When L10 MnPt is calculated with r2SCAN, the absolute local spin moment on Mn including SOC is 4.02 μ_B. We ran r²SCAN with HSE06 band edges on F on S's site in Cu2HgSiSe3S (Cm) (in the growth that favours it most) and found that its defect formation energy of the +1 charge state for E_F at the valence band edge is 0.55 eV, its defect formation energy of the 0 charge state for E_F at the valence band edge is 1.62 eV and its defect formation energy of the -1 charge state for E_F at the valence band edge is 2.73 eV. We ran r²SCAN with HSE06 band edges on substitutional K on the Ba site (K_Ba) in BaGeOF4 (Pbcm) (remark: further charges may be stable) and found that its number of unpaired electrons (q = 0) is 1 and its number of unpaired electrons (q = -1) is 0.00. We ran r²SCAN+U on the (010) facet of CrP3O9 (P2_1/c) (O termination above PO) and found that its unoccupied surface-state position below the conduction band edge is 1.08 eV and its scalar surface stress ½ Tr f (positive if tensile) is 0.5 N/m.